Computed values

amorphous HfO₂/amorphous In₂O₃ heterostructure, In atom (bonded to 4 O at 2.02 to 2.34 Å and 1 N at 2.17 Å; bonded to the added N; 2.2 Å into the amorphous In2O3 from the interface) at an O vacancy with 2 N in place of 2 O beside it (charge +3; spin moment 1 μB; 1.0 Å into the amorphous In2O3 from the interface) in a stack; HSE06 (remark: one small model of the interface; includes a wider rearrangement of the stack; an unsure alignment; atoms move off their sites; the defect has rebonded away from its first site); IAO partial charge on In in the ground state: 1.15 e
subsurface Cl interstitial in Ti₅Si₃(0001) (Si/Ti termination), 2.1 Cl atoms/nm², most stable site up to 2.15 Å deep; r2SCAN+rVV10 on rescaled rev-vdW-DF2 geometries (remark: the same calculation in rev-vdW-DF2 missed its lab check on pure metals; the slab may have a lower magnetic state; run without spin, though it may be magnetic); reaction energy for HCl(g) → Cl(absorbed) + ½ H₂(g) (negative if exothermic): -0.62 eV; ΔE vs. Cl(ads): 2.31 eV
the aqueous cleavage of the Si-Ge bond of Si(OH)-Ge at a corner of a ten-atom cage cut from silicon and capped with H, as on a (111) face, with Si elsewhere (a cluster model of SiGe) by F⁻, 3 further explicit waters, etchant at 1 mol/L, associative path; ωB97M-V/SMD//B3LYP-D4 (remark: this method missed its lab check; the change with temperature is unreliable; ωB97M-V's barriers for Ge and SiGe are far above those from measured etch rates); Gibbs free energy of activation ΔG‡ at 80 °C for the greatest climb from the reactants or any previously reached minimum: 66.6 kJ mol⁻¹; log10(k_Eyring/s⁻¹) per bond at 80 °C with 1 mol/L etchant: 3.0
non-crystalline Al₂O₃ carrying 7.2 OH per nm² of surface, N atom (in a molecule with no bond to the surface; bonded to 2 C and Si; accepting an H bond from O) of intact adsorbed SiH3(NiPr2), coverage 0.90 per nm²; r2SCAN on r2SCAN+rVV10 geometries (remark: one small patch, and a learned potential made the glass; the surface is metastable, as it has a lower form); N Bader charge (ground state): -1.51 e; Q_Bader of N (final state, incl. core-hole charge): -1.33 e; Bader electrons gained by the adsorbate upon core-hole creation (overestimates the charge transfer): 0.11
Ir(CH2CHCH2)3 adsorbed on Ir(111) precovered with 3.1 CH2CHCH2 per nm², 1.61 nm² cell; optB88-vdW//rev-vdW-DF2 (remark: the same calculation in rev-vdW-DF2 missed its lab check on clean surfaces); adsorption energy E_ads (negative = bound): -0.89 eV; change in adsorption energy relative to the clean surface (positive = weaker binding): 0.52 eV
gas-phase PdF(hfac) → PdF + hfac, hfac: hexafluoroacetylacetonato; ωB97M-V//ωB97X-D3(BJ) (remark: not checked against measurements); BDE(0 K): 2.64 eV
the gas-phase dissociative ionization e⁻ + BMe2(CH2SiMe3) → BMe2 + CH2SiMe3⁺ (rearranged) + 2 e⁻; CCSD(T)//ωB97X-D3(BJ) (remark: not checked against measurements); thermochemical threshold at 0 K: 11.03 eV
amorphous Ta2O5 with 4.7 OH per nm², etch step *Ta + *OH + HCl(g) → *Ta-Cl + H2O(g) (HCl turning OH into H2O), 1.27 nm² cell; RPBE//r2SCAN+rVV10 (remark: not checked against measurements; a better way to the gas may need less; one patch of a glass that a learned potential made; the surface is metastable, as it has a lower form); energy of the desorbed gaseous product relative to its adsorbed state: 0.68 eV
an N dangling bond (backed by two Si) near the interface of Si4O5N2 on Si(001), 3.7 Å into the amorphous Si4O5N2 from interface 2, total charge +1, reaction: N-H → bare N + H on a nearby anion; r2SCAN + transition-state theory with a kT/h prefactor (remark: one path at one site in one model; a carrier stays in the bands, so the reacting atoms have another charge; not checked against measurements); common logarithm of the forward rate coefficient in s⁻¹, with zero-point correction, at 125 °C: -23.4; common logarithm of the forward rate coefficient in s⁻¹, with zero-point correction, at 400 °C: -8.3
3C-SiC [F-43m], Co migration by the interstitial mechanism, path: the lowest for long-range travel, charge +1; HSE06 (remark: not checked against measurements); migration energy: 2.16 eV; activation volume for migration (positive when the barrier increases with pressure): 3.3 Å3; minimum ∂Em/∂ε_biax over orientations, (001) plane, tensile strain positive: -95 meV/%; biaxial strain sensitivity of the activation energy for migration, (001) plane, tension positive, signed maximum over orientations: -34 meV/%; lower limit over orientations of the slope of hopping barrier versus tensile strain, uniaxial loading along [110]: -116 meV/%; maximum strain derivative of the migration barrier over orientations, uniaxial stress along [110] (tensile strain positive): 49 meV/%
Ge(001) 2×1 surface without co-adsorbates, reaction SiHCl2* → SiHCl* + Cl* (decomposition of an adsorbed fragment; the group's Cl moves to a surface Ge atom that is bonded to its site, and its Si atom bonds to a surface Ge atom that is bonded to its site) at neighbouring atoms of two dimers in one row (Ge-SiHCl2 and Ge-H), 2.56 nm² cell; r2SCAN+rVV10 (remark: a state with two lone dangling bonds may have a lower, spin-polarized form; the reference surface relaxed to a lower form); length of the newly formed Cl-Ge bond in the product: 2.22 Å; length of the newly formed Si-Ge bond in the product: 2.40 Å
a shorted capacitor of wurtzite AlN (0001) between CoAl(110) electrodes, 8 cation planes thick, CsCl-type CoAl strained to fit the film, abrupt single-domain model, polarized from bottom to top, with one N vacancy in the outermost layer at the bottom interface, one per 42 Å², neutral cell; LDA on r2SCAN+rVV10 geometries (remark: not checked against measurements); uncorrected energy cost of creating a vacancy, taking N₂ at 0 K as the reference state: 3.13 eV
calcium fluoride [Fm3̄m], Nᵢ migration, path: the lowest for long-range travel, charge +1; r2SCAN (remark: the supercell may bias an open shell's anisotropy; not checked against measurements); migration barrier at a hydrostatic volumetric strain of -1.5%: 0.674 eV; migration barrier at a hydrostatic volumetric strain of +1.5%: 0.685 eV; Em at -2% biaxial (001) in-plane strain, most favourable orientation: 0.671 eV; Em at +2% biaxial (001) in-plane strain, most favourable orientation: 0.689 eV; activation energy for migration in the most favorable orientation, uniaxially stressed along [110] to -1% strain: 0.678 eV; activation energy for migration in the most favorable orientation, uniaxially stressed along [110] to +1% strain: 0.681 eV
solid Zr(C15H28N3)(NMe2)3 (C15H28N3 has SMILES CN(C)C(=NC1CCCCC1)[N-]C1CCCCC1), molecular crystal, space group P21/c, 4 formula units per primitive cell, hypothetical packing copied from the Ti analogue; rev-vdW-DF2 (remark: this method missed its lab check on differences between like compounds; this functional's sublimation energies depend on the pseudopotentials); magnitude of the static lattice energy (vibrations neglected): 145.6 kJ mol⁻¹; estimated sublimation enthalpy ΔH_sub at 298 K (static ΔE_sub − 2RT): 140.6 kJ mol⁻¹; E(unrelaxed isolated molecule) − E(crystal per molecule): 152.9 kJ mol⁻¹; molecular relaxation energy (gas-phase minimum minus isolated molecule at its crystal geometry): -7.4 kJ mol⁻¹
pristine Cu(110), ordered monolayer of the carboxylic acid C19H38O2 (R-COOH → RCOO* + ½ H2, R = octadecyl), 4.46 molecules per nm², 2 per cell; rev-vdW-DF2 (remark: this kind of calculation missed its lab check); monolayer thickness (top atom of the uncoated surface to top atom of the molecules, excluding H): 20.7 Å
single Ge vacancy in the near-interface region of Al₂O₃ on (001)-oriented Ge, 3.3 Å into the Ge from interface 1, the upper (001) face of Ge against Al2O3, at a site bonded to 4 Ge; HISS (remark: one site in one model; one charge is only metastable; includes a wider rearrangement of the stack; its rebonding leaves an atom further out short of a bond; not converged with the cell's size; the same calculation in HSE06 missed its lab check); +1/0 trap level above the germanium valence band edge: -0.11 eV
amorphous multicomponent oxide with In, Ga and Zn cations in a mole ratio of 5:1:6, In atom (neighbours O at 2.04, 2.11 and 2.11 Å; nearest metal Zn at 2.97 Å; 1.75 Å from the defect) with the most spin in its sphere at an O vacancy holding one H (charge 0; as H on metal; the missing O was bonded to 2 In and 2 Zn; nearest metals In at 1.7 Å, In at 2.1 Å, Zn at 2.5 Å, Zn at 2.7 Å and Zn at 2.9 Å); r2SCAN (remark: a learned potential made the glass; it may ionize in a larger cell; this form is never the stable one in HSE06); spin-up minus spin-down s-electron count in the atomic PAW sphere: 0.137 electrons; p-projected spin density integrated over the atomic PAW sphere: 0.096 electrons; d component of the site-projected spin magnetisation (PAW sphere): 0.001 electrons
a-In-Ga-O (cation ratio In:Ga = 3:1), O atom (bonded to 2 In and 1 Ga at 1.90 to 2.18 Å), defect-free, quenched sample 7; r2SCAN (remark: such values missed their lab check; a learned potential made the glass); ¹⁷O NMR quadrupolar coupling parameter C_Q: 4.51 MHz; asymmetry parameter of the nuclear quadrupole interaction: 0.55
Bi-substituted beta-Ga₂O₃ (C2/m, Ga-site fraction 1.67%, dopant concentration 6.3×10²⁰ cm⁻³), periodic array of neutral dopants, site beside 6 O, at the undoped r2SCAN lattice, no spin-orbit coupling; TASK on r2SCAN geometries (remark: not checked against measurements); calculated Eg (undoped host): 4.060 eV
a-In-Zn-O (cation ratio In:Zn = 5:1), In atom (bonded to 5 O at 2.07 to 2.30 Å), defect-free, quenched sample 7; HSE06 on r2SCAN geometries (remark: such values missed their lab check, which had only other elements; a learned potential made the glass); ¹¹⁵In quadrupole coupling C_Q (eQV_zz/h): -287 MHz
amorphous multicomponent oxide with In, Ga and Zn cations in a mole ratio of 1:3:6, Zn atom (bonded to 4 O; 3.78 Å from the defect) at an O vacancy (charge 0; the missing O was bonded to 2 Ga and 2 Zn; nearest metals Ga at 1.5 Å, Zn at 1.6 Å, Zn at 2.3 Å, Ga at 2.7 Å and Ga at 3.5 Å); LAK on r2SCAN geometries (remark: such values missed their lab check; a learned potential made the glass); ⁶⁷Zn NQCC (C_Q): -14.2 MHz
decomposition of chemisorbed or physisorbed Hf(NH₂)F₃ to surface-bound Hf(NH)F₃ and H on Hf/N-terminated HfN(100); rev-vdW-DF2 (remark: this method missed its lab check; the barrier may be too low, as DFT didn't follow the whole path); barrier height from the adsorbed reactant to the transition state: 1.03 eV
B interface diffusion at the Rh(111) ∥ α-quartz SiO₂(0001) CSL interface (O-terminated), matched at 13:4 surface cells, rotated by 13.9°, SiO2 strained by -1.5% and -1.5%; PBEsol (remark: the same calculation in r2SCAN missed its lab check; an idealized interface; metastable, as the host can rebuild around the defect; some host atoms leave their sites in the lowest form); solute segregation energy from the preferred site in bulk rhodium (negative for binding): -3.02 eV
amorphous Si3N4 with 4.3 NH2 and 4.3 NH per nm², etch step (*N)SiF3 + HF(g) + H2O(g) → *NH + H2O(g) + SiF4(g) (HF breaking the last Si-N back bond, with H2O as the proton's relay; once the site has reacted with 2 HF), at the Si that starts bonded to F at 1.58, F at 1.58, F at 1.58 and N at 1.67 Å, whose 1.67 Å bond breaks, 1.16 nm² cell; rev-vdW-DF2//r2SCAN+rVV10 (remark: r2SCAN+rVV10 missed its lab check on barriers; its edge-sharing tetrahedra may be unusually reactive; one patch of a glass that a learned potential made; one site of one small amorphous model; the surface is metastable, as it has a lower form); transition-state energy relative to the separated reactants: 0.04 eV; activation energy of the reverse reaction starting from the adsorbed products: 0.91 eV
reaction Ni(iPr-dad)2* → Ni(CH3CH(CH3)NCHCHNC(CH3)CH3)(iPr-dad)* + H* on Al/Ni-terminated NiAl(110) precovered with 8.5 H per nm², 1.64 nm² cell, iPr-dad: 1,4-diisopropyl-1,4-diazabutadiene; optB88-vdW//rev-vdW-DF2 (remark: the same calculation in rev-vdW-DF2 missed its lab check on clean surfaces' barriers); barrier height from the adsorbed reactant to the transition state: 0.84 eV; change in apparent activation energy relative to the clean surface, both measured from the gas phase: 0.30 eV
near-interface Ge DB (three Ge back bonds) with extra Cl in GeO₂/Ge(001), 1.5 Å into the Ge from interface 2; HSE06 (remark: one site in one model; the site was built around H, so may be tight; a lower structure may be missing; not checked against measurements); reaction energy ΔE for passivation with a reservoir of Cl₂ molecules (Fermi level in the middle of the germanium band gap, negative when exothermic): -1.02 eV; ΔE_rxn for passivation (HCl in, 1/2 H₂ out, EF at Ge midgap, neg. = exothermic): -0.04 eV
β-Ga2O3 [C2/m], Zr on Ga's site next to interstitial H, charge 0, on the Ga site with 6 O at 1.94 to 2.07 Å, atom: O with 2 Ga at 1.86 Å and 1 Zr at 2.07 Å, 2.1 Å from the defect; r2SCAN ΔSCF (remark: such values missed their lab check); O 1s core-level shift relative to the same site in the perfect crystal: 0.21 eV; ΔEB(O 1s) relative to the perfect-crystal O site average: 0.33 eV; initial-state contribution to the O 1s core-level shift relative to the same site in the perfect crystal: 0.31 eV; core-hole screening component of the oxygen 1s XPS chemical shift vs. the same crystallographic site in the defect-free crystal: -0.10 eV
rutile SnO2 [P42/mnm], Ta on Sn's site next to Zn on Sn's site, charge 0, spin 1/2, about Cs symmetry; r2SCAN on HSE06 geometries; net spin magnetization summed over all O sites: 1.02 electrons; net spin magnetization summed over all Sn sites: -0.02 electrons; net spin magnetization summed over all Ta sites: 0.00 electrons; net spin magnetization summed over all Zn sites: 0.00 electrons
monoclinic ZrO2 [P21/c], Mg on Zr's site next to Si on Zr's site, charge -1, spin 1/2, about C1 symmetry, nucleus: O with 3 Zr at 2.06 to 2.18 Å, 2.51 Å from the atom with the most spin; r2SCAN on HSE06 geometries (remark: this charge is never the stable one); integrated spin magnetization in the atom's Voronoi volume: 0.101 electrons
2H-WSe2 [P63/mmc], Cl on Se's site next to Mo on W's site, 2H polytype, at the measured lattice, charge +1, Cs symmetry, atom: the defect's Cl, with 2 W and 1 Mo as neighbours; r2SCAN; single-atom spring constant k_max along the stiffest direction with all other atoms clamped: 10.2 eV/Å²; middle eigenvalue of the on-site force-constant matrix with all other atoms held fixed: 9.52 eV/Å²; self-force constant along the softest principal axis with the rest of the lattice frozen: 9.32 eV/Å²
α-cristobalite SiO₂(101) surface with 4.9 single silanol groups per nm², band of the O-H stretch of weakly hydrogen-bonded OH bonded to Si (the 2nd highest in wavenumber of 3 such; one mode per cell) at the reacting site after the step O-H* + HfI4 → O-HfI3* + HI, 1.6 nm² cell; PBEsol (remark: such values missed their lab check in r2SCAN+rVV10; the product may have lower forms); harmonic vibrational frequency: 3471 cm^-1
ordered inverse spinel zinc orthostannate [P4₁22], cobalt at an interstitial site (Coᵢ), in the growth that favours it most, with chemical potentials relative to the elements of 0 eV for Co; r2SCAN with HSE06 band edges (remark: a lower state may be missing; an unsure finite-size correction; the guest may have taken a host atom's site; not checked against measurements); defect formation energy at the valence band maximum (q = +4): -5.43 eV